According to r2SCAN meta-GGA, the gallium-oxygen pair (Ga_As–O_As) in GaAs (charge -1, Cs symmetry, local vibrational mode: the 2nd highest of 2 found about its light atoms) has a harmonic frequency of 384 cm^-1, a harmonic vibrational frequency (64-site supercell, single k-point) of 390 cm^-1 and a harmonic vibrational frequency with ¹⁸O substituted for ¹⁶O at the defect O atom of 364 cm^-1.

According to optB86b-vdW on r2SCAN geometries, an interstitial beryllium atom (Be_i) in AlTi2C in P63/mmc (remark: not checked against measurements) has a solution energy of Be relative to bulk Be of 0.32 eV.

At the transition-state theory on ωB97M-V//r2SCAN+rVV10 level, the reaction O-ZnMe* + H2O → O-Zn(OH)* + CH4 (co-reactant's ligand exchange; following O-H* + ZnMe2 → O-ZnMe* + CH4; the grafted Zn is bonded to one O and two OH of the surface) on β-Ga2O3(010), hydroxylated, terminal OH 5.8 nm⁻², bridging OH 5.8 nm⁻² (surface cell area 1.37 nm²) (remark: r2SCAN+rVV10 missed its lab check on barriers) shows a common logarithm of the rate constant in s⁻¹ for the adsorbed reactant to cross the barrier at 300 °C of 3.0 and a common logarithm of the rate constant in s⁻¹ for the adsorbed reactant to cross the barrier at 400 °C of 4.4.

According to HSE06+D3(BJ)//r2SCAN+rVV10, the F adatom on single-layer 1T-HfSe2 (remark: not checked against measurements; the program warned about an electronic state; may depend on the cell and k-mesh) has an E_ads (vs. isolated atom, negative = bound) of -2.562 eV.

According to TASK on r2SCAN+rVV10 geometries, antimony-doped 2H-WSe2 (P63/mmc) at a doping level of 3.2×10²⁰ atoms/cm³ (1% Se-site substitution) (periodically doped bulk layered solid, neutral dopants, cell held at the pristine r2SCAN+rVV10 size and shape, no spin-orbit interaction) (remark: the same calculation in HSE06 missed its lab check) has a rigid-band m*_opt of the dopant-free host at matched hole concentration of 0.819 m_e and an unscreened ħω_p (undoped host, rigid bands, same hole concentration) of 0.737 eV.

At the r2SCAN molecular dynamics level, the recoil ejection of SiHCl2 from the surface of Si(110), with one H on each top Si atom, then modified (added HCl: 2.4 per nm²) (kick along the outward normal to the group SiHCl2 as a whole, which has 1 Si-Si bond to the surface and whose Si lies 1.19 Å below the highest atom, 1.25 nm² cell at 0 K, one trajectory after a recoil of 6.352 eV, the departing fragment being the kicked atoms with any ligands that hung on them, less any that have broken away) shows a sum of the atomic-sphere magnetic moments of the departing fragment at 145.99 fs of 0.00 μB and a sum of the atomic-sphere magnetic moments of the departing fragment at 187.79 fs of 0.00 μB.

According to HSE06 ΔSCF on r2SCAN geometries, a hydroxyl's O at an O vacancy holding two H (charge +2) in amorphous gallium-zinc oxide (5:1 Ga:Zn) (remark: a learned potential made the glass) has a dispersion (1 s.d.) of oxygen 1s core-level shifts among 8 sites of 0.48 eV.

At the r2SCAN+rVV10 level, a P atom (in Cl2P; bonded to 2 Cl, and to O of the surface) of reacted PCl3 (split into Cl2P (on O and Zr) and Cl (on Zr)) on clean (-111)-oriented monoclinic ZrO2 surface (surface coverage 0.75 nm⁻²) (remark: other products may be lower) shows a shortest P-Cl bond distance of 2.18 Å, a d_max(P–Cl) of 2.19 Å, an adsorbate–surface P–O bond length of 1.55 Å and a height z (z = 0 at the top heavy atom of the adsorbate-free surface) of 1.6 Å.

According to RPBE-D3//r2SCAN+rVV10, Cl2 adsorbed on Ge(100)-(2×1), with one OH and one H on each dimer, and every OH on the same side of the row (coverage 0.78 per nm², reacted: split into Cl (on Ge) and Cl (unbound), 1 Cl-Cl bond opened) (remark: not checked against measurements; other products may be lower) has a reactive adsorption energy from the gas (negative if exothermic) of -2.99 eV.

At the HSE06 hybrid DFT level, a substitutional copper impurity at the cadmium site (Cu_Cd) in CdTe (net spin moment: 1 μB for charge 0, 0 μB for charge -1) (remark: such energies were too low in their lab check) shows a vertical transition energy for radiative electron capture, initial charge state 0 of 1.17 eV and a vertical photoionisation energy for hole release from charge state 0 of 0.34 eV.

At the TASK on r2SCAN geometries level, GaAlAs2 (P-4m2) with a substitutional Mg concentration of 3.4×10²⁰/cm³ (3.12% of Ga lattice sites) (non-SOC calculation, ordered alloy host at its undoped r2SCAN lattice constants, periodic neutral impurity array) (remark: not checked against measurements) shows a relative band velocity at E_F (doped/undoped, with the dopant-array band-folding correction) of 0.94, an unfolded spectral weight at the Fermi wave vector k_F of 93 %, a Mg character of the band at the Fermi surface of 0.4 % and a pre-doping band weight on the replaced atom at E_F of 0.4 %.

At the RPBE on r2SCAN geometries level, vacancy-mediated migration of chromium in Ta2C in P-3m1 (substitutional on the Ta site, paired with V_Ta) shows a μ(Cr) at the transition state of 0.41 μB.

At the r2SCAN ΔSCF level, an In atom (with a share of the trapped electrons; neighbours O at 2.15, 2.24, 2.32 and 2.33 Å; nearest metal Zn at 2.67 Å; 1.89 Å from the defect) at an O vacancy with one H 3.7 Å away (charge -1; as H on metal; the missing O was bonded to 2 Ga and 1 Zn; the metals nearest to the vacant site are Zn at 1.4 Å, In at 1.9 Å, Zn at 2.3 Å, Ga at 3.0 Å and Zn at 3.3 Å) in amorphous In-Ga-Zn-O (In:Ga:Zn = 1:1:2) (remark: not checked against measurements; a learned potential made the glass; metals trap two of the electrons, and in HSE06 such forms are almost never as stable as charge +1; without the cell's charged background, about 0.2 eV higher per unit of positive charge) shows an In 3d core-level shift (CLS) from the mean In binding energy in the pristine film of -0.41 eV.

According to PBEsol on HSE06 geometries, Y on Hf's site next to interstitial H in HfZrO4 in Pc (polar orthorhombic phase, Hf and Zr in alternate (001) planes, charge -1, spin 1/2, about C1 symmetry, nucleus: Y with 7 O at 2.16 to 2.38 Å and 1 H at 2.41 Å, part of the defect, 3.39 Å from the atom with the most spin) (remark: this charge is never the stable one) has an integrated spin magnetization in the atom's Voronoi volume of 0.024 electrons.

At the binary-encounter-Bethe (BEB) theory on G0W0 levels//ωB97X-D3(BJ) level, gaseous TeH(hmds) (name: (bis(trimethylsilyl)amido)hydridotellurium) (remark: not checked against measurements) shows a peak position of the electron-impact ionization cross section of 66 eV.

At the DFT (PBEsol) level, the band of the Si-N stretch of NH bonded to Hf and Si (one mode per cell) at the reacting site after the step N-Hf(NH2)(NMe2)2* + NH3 → N-Hf(NH2)2(NMe2)* + HNMe2 (earlier: Hf(NMe2)4 binds at N-H and loses NMe2 as HNMe2, then NH3 replaces the grafted group's NMe2 with NH2, releasing HNMe2) on β-Si3N4(0001) surface terminated with 6.0 NH2 and 6.0 NH per nm² (1.5 nm² supercell) (remark: not checked against measurements; another conformer than in r2SCAN+rVV10; the product may have lower forms; rough, from few k-points) shows an integrated IR absorption intensity per cell, summed over both in-plane polarisations of 43 km/mol.